Simulation summary

With r2SCAN+rVV10, we obtain for H2TeO4 in Pc a mean Bader basin volume (H) of 1.7 Å³, a mean Bader basin volume (Te) of 8.3 Å³ and a mean Bader basin volume (O) of 13.7 Å³.
Calculations on C14H12CoN2O10 in P-1 with r2SCAN+rVV10 yield a mean Bader basin volume (N) of 12.5 Å³, a mean Bader basin volume (H) of 3.5 Å³, a mean Bader basin volume (Co) of 9.3 Å³, a mean Bader basin volume (C) of 8.3 Å³ and a mean Bader basin volume (O) of 16.2 Å³.